## Co4F11 (P1)
r²SCAN+U results
theoretical band gap: 1.39 eV

## Mn3Ge2Sb (P63/mmc)
DFT (r2SCAN) results
energy of formation: -0.13 eV per atom

## Tl6GeI10 (P-31c)
hybrid DFT (HSE06) results
theoretical band gap: 1.43 eV

## NaAgBi2Te4 (P2/m)
hybrid DFT (HSE06) results
theoretical band gap: 0.49 eV

## Mo2Mn4ZnAl (R-3m)
DFT (r2SCAN) results
volume: 14.5 Å³ per atom

## Sc3B5C (P-62m)
r²SCAN+rVV10 results
shear modulus: 218.3 GPa
Young's modulus: 487 GPa

## CaEr2O4 (Pnma)
DFT (r2SCAN) results
volume: 13.4 Å³ per atom

## CsGaTe2 (Immm)
DFT (r2SCAN) results
theoretical band gap: 1.36 eV